DFT results

| crystal | symmetry | system | functional | remark | result |
|---|---|---|---|---|---|
| Ba2Au | I41/amd, tetragonal | platinum substituting for gold, 1 of 8 replaced | PBEsol | - | density of states within about 0.4 eV of the Fermi level 0.815 states/eV per atom |
| Ti9MnGe7 | P-31m | far pair | PBEsol | - | density of states within about 0.4 eV of the Fermi level 0.668 states/eV per atom; spin polarisation near the Fermi level 0.66 %; net spin moment of the cell 0.653 μB; largest spin moment on one atom 0.429 μB; interaction energy of the pair (negative for attraction) -0.244 eV |
| SrZnSi | P63/mmc | neutral Sr vacancy, 24-atom cell | PBEsol | - | density of states within about 0.4 eV of the Fermi level 0.430 states/eV per atom |
| Sc5Pd2Au | I4/mcm, tetragonal | - | AM05 | - | density of states within about 0.4 eV of the Fermi level 1.206 states/eV per atom |
| Co2AgCu2 | P3m1 | - | HSE06 | - | density of states within about 0.4 eV of the Fermi level 0.295 states/eV per atom; spin polarisation near the Fermi level -23.91 %; largest spin moment on one atom 2.190 μB |
| VMo2TaS8 | Pmm2, orthorhombic | - | LDA | - | density of states within about 0.4 eV of the Fermi level 0.532 states/eV per atom |
| Zr3Ti5Si4 | Pm | - | r2SCAN | - | density of states within about 0.4 eV of the Fermi level 0.572 states/eV per atom; energy of mixing from Zr2Si and Ti2Si in the I4/mcm structure 47.54 meV/atom |
| Ge2Si5C5Sn2 | R3m, rhombohedral | - | rev-vdW-DF2 | - | density of states within about 0.4 eV of the Fermi level 0.127 states/eV per atom |
| MoN (molybdenum mononitride) | P3m1, trigonal | arsenic substituting for nitrogen, 1 of 18 replaced | r2SCAN | - | density of states within about 0.4 eV of the Fermi level 0.509 states/eV per atom |
| Nb4WC2N3 | P3m1, trigonal | silicon substituting for carbon (site 2 of 2), 12.5% Si substitution | HISS | - | density of states within about 0.4 eV of the Fermi level 0.246 states/eV per atom |
| Sc3Ir2Co | P-3m1, trigonal | - | HSE06 | - | density of states within about 0.4 eV of the Fermi level 0.280 states/eV per atom; spin polarisation near the Fermi level 3.97 %; largest spin moment on one atom 1.608 μB |
| Zr2Ta2WC5 | C2/m, monoclinic | - | r2SCAN | - | density of states within about 0.4 eV of the Fermi level 0.264 states/eV per atom |
| purple plague (AuAl2) | - | rhenium substituting for gold, 1 of 16 replaced | r2SCAN | doubtful | density of states within about 0.4 eV of the Fermi level 0.362 states/eV per atom |
| CaV3Sb4 | Fmmm, orthorhombic | tin substituting for antimony (6-fold site), 1 of 16 replaced | optPBE-vdW | - | density of states within about 0.4 eV of the Fermi level 0.774 states/eV per atom |
| La6YS8 | I4/mmm, tetragonal | neutral antisite yttrium on the lanthanum sublattice, 30-atom supercell | BEEF-vdW | - | density of states within about 0.4 eV of the Fermi level 0.554 states/eV per atom |
| La2PtCu3Al4 | C222 | Sn substituting for Al (site 2 of 3), 1 in 12 | r2SCAN+rVV10 | - | density of states within about 0.4 eV of the Fermi level 0.567 states/eV per atom |
| Ti5Sn3 | P63/mcm, hexagonal | - | BEEF-vdW | - | density of states within about 0.4 eV of the Fermi level 0.962 states/eV per atom |
| ScPd5Te | P4/mmm, tetragonal | phosphorus substituting for tellurium, 1 of 4 replaced | r2SCAN+SOC | - | density of states within about 0.4 eV of the Fermi level 0.332 states/eV per atom |
| NbPd3Zn2 | P4/mmm, tetragonal | tantalum substituting for niobium, 1 of 4 replaced | HSE06 | - | density of states within about 0.4 eV of the Fermi level 0.328 states/eV per atom |
| fluorite-type PtIn2 | - | silicon substituting for platinum, 25% Si substitution | rVV10 | - | density of states within about 0.4 eV of the Fermi level 0.327 states/eV per atom |
| W5Al2C3 | R-3m, rhombohedral | rhenium substituting for tungsten (site 3 of 3), 1 of 20 replaced | rMS-RPBEl | doubtful: the cells may differ in a second way, such as a distortion that only some of them made, so their differences needn't come from the stated change | density of states within about 0.4 eV of the Fermi level 0.571 states/eV per atom |
| Cu3Sn | P63/mmc, hexagonal | manganese substituting for copper, 1 of 18 replaced | HSE06 | - | density of states within about 0.4 eV of the Fermi level 0.233 states/eV per atom; spin polarisation near the Fermi level 1.02 %; net spin moment of the cell 4.212 μB; largest spin moment on one atom 4.312 μB |
| W2MoVSe8 | Pmm2, orthorhombic | - | HSEsol | - | density of states within about 0.4 eV of the Fermi level 0.246 states/eV per atom |
| Sc2AgAl2 | P4/mbm, tetragonal | neutral antisite silver on the scandium sublattice, 30-atom supercell | mBEEF | - | density of states within about 0.4 eV of the Fermi level 0.627 states/eV per atom |